DFT results

## magnesium arsenide (Mg3As2) (Ia-3), Ge_As, 8a position with (x, y, z) = (0, 0, 0)
r2SCAN with HSE06 band edges results
PL band width W(300 K) for electron capture by the 0 state: 0.33 eV

## 4H-silicon carbide, V_Si-V_Si
hybrid DFT (HSE06) results
remark: v_Si–v_Si(-4) can rearrange into a lower defect; v_Si–v_Si(-4) may not be converged; another spin is within 0.1 eV
total magnetization for charge state q = -4: 4 μ_B

## C8H10FeO4 (P-1)
r2SCAN+rVV10 results
monolayer thickness between outermost atomic centers: 12.22 Å
interlayer distance in the bulk crystal: 12.54 Å
d_min (interlayer, atom to atom): 2.26 Å

## LiInMo3O8 (P3m1), substitutional vanadium on the lithium site
hybrid DFT (HSE06) results
remark: further charges may be stable
(2+/3+) thermodynamic transition level above the valence band edge: 0.11 eV
(2+/3+) thermodynamic transition level below the conduction band edge: 2.57 eV
(1+/2+) thermodynamic transition level above the valence band edge: 1.34 eV
(1+/2+) thermodynamic transition level below the conduction band edge: 1.34 eV

## titanium dioxide (TiO2) (P42/mnm), indium hopping between interstitial positions, rutile, 3+ charge state
DFT (r2SCAN) results
remark: In r2SCAN a form with the displaced host atom further from the guest, or the host further rearranged, lies up to 0.5 eV below the lowest compact form
barrier to long-range migration in three dimensions: 1.05 eV

## monoclinic lithium boron nitride, Si_N, at (0.49, 0.2, 0.13) on a 4e lattice site
hybrid DFT (HSE06) results
remark: further charges may be stable
(1+/3+) thermodynamic transition level above the valence band edge: 1.39 eV
(1+/3+) thermodynamic transition level below the conduction band edge: 3.31 eV
(0/1+) thermodynamic transition level above the valence band edge: 2.20 eV
(0/1+) thermodynamic transition level below the conduction band edge: 2.50 eV
(1−/0) thermodynamic transition level above the valence band edge: 2.45 eV
(1−/0) thermodynamic transition level below the conduction band edge: 2.25 eV

## columbite-type MgV2O6 (Pbcn), neutral V vacancy, V-rich
DFT (r2SCAN) results
energy of formation: 12.16 eV

## CaAl2O(BO3)2 (R-3c), calcium hopping between interstitial positions, ion charge: 2, path: the easiest that leads in all three directions
r2SCAN on a learned potential's paths results
migration barrier Em for 3D percolation: 1.97 eV

## BaPd2S4 (P21/m), N_S, at (0.03, 0.25, 0.79) on a 2e lattice site
r2SCAN with HSE06 band edges results
number of unpaired electrons per defect of charge +1: 0.00
number of unpaired electrons per defect of charge 0: 1
number of unpaired electrons per defect of charge -1: 0.00

## ordered Mg0.5Cd0.5Te0.25Se0.75 (C2), Ni_Mg
r2SCAN+rVV10 with HSE06 band edges results
(0/1+) thermodynamic transition level above the valence band edge: 0.43 eV
(0/1+) thermodynamic transition level below the conduction band edge: 1.95 eV
(1−/0) thermodynamic transition level above the valence band edge: 2.08 eV
(1−/0) thermodynamic transition level below the conduction band edge: 0.30 eV

## PrMgPt (P-62m), (10-10) surface, ending in Pr over Pt
DFT (r2SCAN) results
E_vac − EF: 2.82 eV

## monoclinic zirconia, Sr_Zr-Ge_Zr
DFT (r2SCAN) results
remark: the host may rearrange around Ge_Zr–Sr_Zr(+1); a lower state of Ge_Zr–Sr_Zr(+1) may be missing; the host may rearrange around Sr_Zr(0)
Eb for Ge_Zr¹⁺ + Sr_Zr⁰ ⇌ (Ge_Zr–Sr_Zr)¹⁺ (positive means attraction): 1.12 eV